First-principles data

compound & symmetry & case & functional & remark & result \\
\hline
YMnBi$_2$ intermetallic & I4/mmm & biaxially strained by +1.5% in the (100) plane & MACE-MPA-0 (machine-learned potential) & - & strain energy 2.743 meV per atom; half-trace of the in-plane stress tensor (compression negative) 1.114 GPa \\
Cd$_3$S$_2$Te & P3m1 & under biaxial strain of -3% in the (0001) plane, other dimensions fixed & DFT (LDA) & - & strain energy 22.25 meV per atom; half-trace of the in-plane stress tensor (compression negative) -4.470 GPa \\
TiZrSrBaO$_6$ & Pmm2 & -2.4% [001] uniaxial strain & DFT-PBEsol & - & strain energy 6.122 meV per atom; uniaxial stress (+ tensile, − compressive) -6.210 GPa \\
Sn3SiGe4 & P3m1 & -1.2% biaxial strain in the (11-20) plane & PET-OMAD-S+D3(BJ) (machine-learned potential) & - & strain energy 2.426 meV per atom; half-trace of the in-plane stress tensor (compression negative) -1.265 GPa \\
SiGe & Ama2 & +1.6% [100] uniaxial strain & DFT-PBEsol & - & strain energy 2.372 meV per atom; uniaxial stress (+ tensile, − compressive) 2.195 GPa \\
nickel aluminum arsenide (Ni$_2$AlAs) & Pmc2$_1$ & biaxially strained by -1% in the (010) plane & PET-OMat-S (machine-learned potential) & - & strain energy 1.489 meV per atom; half-trace of the in-plane stress tensor (compression negative) -1.807 GPa \\
tungsten molybdenum silicide (W$_2$MoSi$_6$) & C222 & -0.5% [001] uniaxial strain & DFT-PBE & doubtful: it includes the strain energy of another functional's geometry & strain energy 1.157 meV per atom \\
CdPbSeTe & R3m & -3% [11$\bar{2}$0] uniaxial strain & SevenNet-0 (machine-learned potential) & - & strain energy -6.359 meV per atom; uniaxial stress (+ tensile, − compressive) 0.055 GPa \\
InB$_2$N$_3$ & - & 2D sheet, in-plane uniaxial ε = +3%, ⊥ shortest lattice translation & DFT (LDA) & - & strain energy 15.82 meV per atom; in-plane uniaxial stress (+ tensile, − compressive) 4.934 N/m \\
lead aluminum niobium oxide (Pb$_2$AlNbO$_6$) & P4/mmm & biaxially strained by +0.5% in the (001) plane & PET-OMAD-S+D3(BJ) (machine-learned potential) & - & strain energy 0.669 meV per atom; half-trace of the in-plane stress tensor (compression negative) 1.771 GPa \\
Sb$_2$Se$_2$Te & - & 2D sheet, in-plane uniaxial ε = +0.75%, ⊥ shortest lattice translation & DFT-r2SCAN & - & strain energy 0.304 meV per atom; in-plane uniaxial stress (+ tensile, − compressive) 0.459 N/m \\
Fe$_3$Co$_2$Ni intermetallic & Cmmm & -3% [100] uniaxial strain & PET-OMat-S (machine-learned potential) & - & strain energy 4.369 meV per atom; uniaxial stress (+ tensile, − compressive) -3.882 GPa \\
Ge$_3$Si$_3$N$_8$ & P$\bar{6}$ & biaxially strained by +1.5% in the (0001) plane & DFT-PBE & - & strain energy 7.086 meV per atom; half-trace of the in-plane stress tensor (compression negative) 6.604 GPa \\
B$_2$PN & - & 2D sheet, biaxially strained in plane by +1.5% & GFN1-xTB (tight binding) & - & strain energy 12.33 meV per atom; average in-plane stress (tensile positive) 3.518 N/m \\
NiFe intermetallic & P4/nmm & biaxially strained by -1% in the (110) plane & PET-OMat-S (machine-learned potential) & - & strain energy 0.760 meV per atom; half-trace of the in-plane stress tensor (compression negative) -1.143 GPa \\
thallium magnesium zinc hydride (Tl$_2$MgZnH$_6$) & Fm$\bar{3}$m & biaxially strained by +0.8% in the (110) plane & PET-MAD-S 1.6 (machine-learned potential) & - & strain energy 0.508 meV per atom; half-trace of the in-plane stress tensor (compression negative) 0.797 GPa \\
Sn$_2$SiGe$_3$ & P3m1 & biaxially strained by -1% in the (0001) plane & PET-MAD-S 1.6 (machine-learned potential) & - & strain energy 1.982 meV per atom; half-trace of the in-plane stress tensor (compression negative) -1.225 GPa \\
CuAu-ordered AlGaAs$_2$ & - & -3% [100] uniaxial strain & MACE-MPA-0 (machine-learned potential) & - & strain energy 6.494 meV per atom; uniaxial stress (+ tensile, − compressive) -2.931 GPa \\
magnesium zinc oxide (MgZn$_2$O$_3$) & P6$_3$mc & +2.4% [1$\bar{1}$00] uniaxial strain & PET-OMAD-S (machine-learned potential) & - & strain energy 2.470 meV per atom; uniaxial stress (+ tensile, − compressive) 2.865 GPa \\
tin germanide (Sn$_3$Ge) & C2/c & under biaxial strain of -3.6% in the (001) plane, other dimensions fixed & DFT-PBEsol & doubtful & strain energy 30.43 meV per atom \\
manganese diboride & P6/mmm & biaxially strained by -3.6% in the (11$\bar{2}$0) plane & MACE-MPA-0 (machine-learned potential) & not the ground state & strain energy 30.58 meV per atom; half-trace of the in-plane stress tensor (compression negative) -20.33 GPa \\
titanium nickel germanide (TiNiGe$_2$) & Pmn2$_1$ & -0.75% [100] uniaxial strain & SevenNet-0 (machine-learned potential) & doubtful: it relaxed to a cell whose proportions differ from the given one's by over 8% & strain energy 0.208 meV per atom; uniaxial stress (+ tensile, − compressive) -0.617 GPa \\
BaCaTi2O6 & P4/mmm & -1.6% uniaxial strain along [110] & DFT-PBE & - & strain energy 2.835 meV per atom; uniaxial stress (+ tensile, − compressive) -4.414 GPa \\
tetragonal ZrOS & P4/nmm & +2% biaxial strain in the (001) plane, other dimensions held & DFT-PBE & - & strain energy 12.56 meV per atom; half-trace of the in-plane stress tensor (compression negative) 7.182 GPa \\
hafnium ruthenium iridium oxide (HfRu$_2$IrO$_8$) & Pmmm & under biaxial strain of +4.5% in the (100) plane, other dimensions fixed & MACE-MPA-0 (machine-learned potential) & - & strain energy 56.17 meV per atom; half-trace of the in-plane stress tensor (compression negative) 15.31 GPa \\
rock salt calcium sulphide & - & -1% [001] uniaxial strain & DFT-PBEsol & doubtful: it includes the strain energy of another functional's geometry & strain energy -1.635 meV per atom \\
indium aluminum phosphide (In$_6$AlP$_7$) & I$\bar{4}$m2 & biaxially strained by +1.5% in the (001) plane & MACE-MPA-0 (machine-learned potential) & - & strain energy 2.881 meV per atom; half-trace of the in-plane stress tensor (compression negative) 1.192 GPa \\
baddeleyite-type NbNO & P21/c & +1.5% uniaxial strain along [001] & PET-MAD-S 1.6 (machine-learned potential) & - & strain energy 3.082 meV per atom; uniaxial stress (+ tensile, − compressive) 6.029 GPa \\
Si$_{11}$GeN$_{16}$ & P1 & +1% [001] uniaxial strain & SevenNet-l3i5+D3(BJ) (machine-learned potential) & - & strain energy 1.060 meV per atom; uniaxial stress (+ tensile, − compressive) 3.174 GPa \\
carbon & - & 2D sheet, biaxially strained in plane by +2% & MACE-MPA-0 (machine-learned potential) & - & strain energy 21.20 meV per atom; average in-plane stress (tensile positive) 6.376 N/m \\
Cd4SSeTe2 & R3m & (0001) plane strained biaxially by +3% & PET-OMat-S+D3(BJ) (machine-learned potential) & - & strain energy 12.42 meV per atom; half-trace of the in-plane stress tensor (compression negative) 2.114 GPa \\
titania & Pnma & shear strain of +1.5% between the [100] and [001] directions & PET-OMat-S (machine-learned potential) & - & strain energy 0.278 meV per atom; shear stress σ$_s$ 0.322 GPa \\